| Formula | System | Method | Isotropic HFCC of titanium-47 [MHz] | A_dip(⁴⁷Ti) (A∥ = A_iso + 2A_dip) [MHz] | CQ(⁴⁷Ti) [MHz] | Voronoi atomic spin population ρ [electrons] |
|---|---|---|---|---|---|---|
| rutile (titanium dioxide) | gallium substitutional on titanium, charge 0, spin 1/2, about C1 symmetry, nucleus: Ti with 6 O at 1.84 to 2.14 Å, 2.14 Å from the atom with the most spin | PBEsol on HSE06 geometries | 1.77 | -0.16 | -8.98 | -0.019 |